DFT results

1. O4TiV(010) in Pc, thickness t = 13.7 Å: r²SCAN (remark: doubtful: it includes the strain energy of another functional's geometry) surface energy 0.67 J m⁻²
2. AlB4Ir4Zn(110) in C2/m, thickness t = 8.5 Å: PBEsol surface energy 2.67 J m⁻²
3. PbCdSSe in P63mc, (10-10) surface, 10.7 Å film: PBE surface energy 0.13 J m⁻²
4. MoP4 in C2/c, (001) surface, 8.2 Å film: PBE surface energy 0.98 J m⁻²